Calculated properties

La3FeAl2O9 in P4/mmm, +2% biaxial strain in the (110) plane by DFT (PBEsol) (remark: doubtful) => largest spin moment on one atom 2.100 μB
Ca2CuFe2O5 in Cmmm by PBE+U => largest spin moment on one atom 3.690 μB
Cu₂NiInF₇ in Imma by DFT (r2SCAN) => largest spin moment on one atom 1.750 μB
SrLaFe₂O₅ in Pmc2₁ by PBE+U => largest spin moment on one atom 4.200 μB
Sr5NiV4O14 in P1 by DFT (r2SCAN) => largest spin moment on one atom 1.660 μB
Y₁₂Co₆In in Im3̄ by DFT (PBE) => largest spin moment on one atom 0.000 μB
ilmenite-type MnSnO₃ in R3̄ by DFT (PBEsol) => largest spin moment on one atom 4.004 μB
A-site-ordered perovskite BaLaCo₂O₆ in P4/mmm by hybrid DFT (HSE06) => largest spin moment on one atom 2.880 μB